Computed values

Formula & System & Functional & Remark & BDE(0 K) [eV] \\
\hline
gas-phase dissociation GaMe2(OSiMe3) → GaMe(OSiMe3) + CH3 & - & B2GP-PLYP-D3(BJ)//ωB97X-D3(BJ) & not checked against measurements & 3.13 \\
cleavage of the RuO–OH bond in gas-phase RuO(OH) & - & PBE0-D3(BJ)//ωB97X-D3(BJ) & not checked against measurements; a ground state's spin is unsure & 3.54 \\
cleavage of the InCl₂–OH bond in gas-phase InCl₂(OH) & - & PBE0-D3(BJ)//ωB97X-D3(BJ) & not checked against measurements & 3.31 \\
cleavage of the Mn(CO)₂–CO bond in gas-phase Mn(CO)₃ & - & PBE0-D3(BJ)//ωB97X-D3(BJ) & not checked against measurements & 0.95 \\
gas-phase dissociation SnH3(OSiMe3) → SnH3 + OSiMe3 & - & PBE0-D3(BJ)//ωB97X-D3(BJ) & not checked against measurements & 3.87 \\
gas-phase dissociation n-C4F9 → C2F5 + C2F4 & parent molecule: nonafluorobutyl radical & r2SCAN-D4//ωB97X-D3(BJ) & not checked against measurements & 1.58 \\
gas-phase bond fission of CF₂ClI yielding CF₂I + Cl & - & CCSD(T)//ωB97X-D3(BJ) & not checked against measurements & 3.36 \\
the gas-phase dissociation HOCH2CH2OH → HOCH2CH2O + H & parent molecule: ethylene glycol & B2GP-PLYP-D3(BJ)//ωB97X-D3(BJ) & not checked against measurements & 4.37 \\
the gas-phase dissociation Mo(CO)5(PH3) → Mo(CO)4(PH3) + CO & - & r2SCAN-D4//ωB97X-D3(BJ) & not checked against measurements & 1.78 \\
gas-phase dissociation MgCl(SMe) → MgCl + SMe & - & PBE0-D3(BJ)//ωB97X-D3(BJ) & not checked against measurements & 3.03 \\
the gas-phase dissociation BMe(OMe) → BMe + OCH3 & - & ωB97M-V//ωB97X-D3(BJ) & not checked against measurements & 4.54 \\
the gas-phase dissociation Co(CO)2(NO)(NCMe) → Co(CO)2(NCMe) + NO & NCMe: acetonitrile & r2SCAN-D4//ωB97X-D3(BJ) & not checked against measurements & 2.41 \\
gas-phase bond fission of PtOF₂ yielding PtOF + F & - & r2SCAN-D4//ωB97X-D3(BJ) & not checked against measurements; a ground state's spin is unsure & 3.06 \\
cleavage of the Fe(CO)–NO bond in gas-phase Fe(CO)(NO) & - & ωB97M-V//ωB97X-D3(BJ) & not checked against measurements; the double hybrid and the other functionals disagree; spin-contaminated; a ground state's spin is unsure & 2.29 \\
the gas-phase dissociation SeOF4 → SeOF3 + F & - & r2SCAN-D4//ωB97X-D3(BJ) & not checked against measurements & 2.94 \\
gas-phase dissociation BH(OMe)2 → BH(OMe) + OCH3 & - & B2GP-PLYP-D3(BJ)//ωB97X-D3(BJ) & not checked against measurements & 5.78 \\